DFT results

We ran rev-vdW-DF2//r2SCAN+rVV10 on the reaction thiophene → C4H3S* + H* (by C-H scission) on bare Ru(0001) surface (simulation cell cross-section 1.01 nm²) (remark: r2SCAN+rVV10 missed its lab check on barriers) and found that its barrier height measured from the adsorbed state is 0.81 eV and its transition-state energy referenced to the reactants at infinite separation is -1.82 eV.

We ran ωB97M-V/C-PCM//B3LYP-D4 on Ge–N bond scission by H3PO4(aq) in the Ge(OH)3-NHGe(OH)3 cluster model of an oxidized Ge nitride surface (extra explicit waters: 3, etchant: 1 M, mechanism: associative) (remark: this method missed its lab check; the change with temperature is unreliable) and found that its log10 of the per-bond transition state theory rate in s⁻¹ at 80 °C in 1 M etchant is 6.6 and its log10 of the per-bond transition state theory rate in s⁻¹ at 160 °C in 1 M etchant is 5.5.

When Ni(cyclo[C(CHCH3)CHCHCHCH]) adsorbed on Al/Ni-terminated NiAl(110) is calculated with optB88-vdW//rev-vdW-DF2 (remark: the same calculation in rev-vdW-DF2 missed its lab check), the energy of formation from Ni(s), CH4(g) and H2(g) is 6.76 eV.

When Zn ad-cluster of 4 atoms on Si(111) with full H termination, one H to each top Si atom (best structure from the search, no reaction with the substrate) is calculated with DFT-PBEsol (remark: the same calculation in r2SCAN+rVV10 missed its lab check), the binding energy per atom relative to isolated adatoms (positive = bound) is 0.36 eV, the energy required to detach a single atom from the cluster onto the bare surface as an isolated adatom is 0.70 eV, the energy per atom relative to the bulk metal is 1.15 eV, the average energy per atom needed to remove all atoms of the cluster from the surface to vacuum as free atoms is 0.44 eV and the energy required to break up into separate 2- and 2-atom clusters on the surface is 1.03 eV.

We ran RPBE on an ordered alloy with Si on 1 of 2 Ge sites in Ge (Fd-3m) (neutral GeSi cell of symmetry F-43m, in tension along [111], other stresses relaxed) (remark: not checked against measurements; earlier instabilities weren't tested) and found that its theoretical tensile strength, taken at the first true-stress peak is 14.4 GPa, its engineering strain at the peak of the tensile stress–strain curve is 17.5 % and its relative change in theoretical tensile strength σ_th vs. the pure host is 32.3 %.

We ran HSE06 on r2SCAN+rVV10 geometries on polar orthorhombic ZrO2 (space group 29) with cation-site Be at 6.25% and compensating O vacancies on 3.12% of the O sublattice (cell relaxed to zero stress, single Zr30Be2O62 SQS, all units switched together via the tetragonal structure) (remark: not checked against measurements; the tetragonal structure is distorted; the reversed state isn't stable) and found that its barrier for reaching the tetragonal structure is 32.2 meV per formula unit.

When the Mn + Zn system (two neutral atoms in free space) (vs. E_cm, classical scattering on the repulsive part of V(r), lowest state found) is calculated with scalar-relativistic LDA (remark: not checked against measurements), the transport cross section at 100 eV is 3.42 Å², the transport cross section at 300 eV is 2.07 Å², the transport cross section at 1000 eV is 1.08 Å² and the transport cross section at 3000 eV is 0.568 Å².

When the dissociation of adsorbed Al(C2H5)F into adsorbed Al(C2H5) and F on the Al/Rh-terminated RhAl(110) surface is calculated with RPBE//rev-vdW-DF2, the forward activation barrier from the adsorbed reactant is 0.67 eV.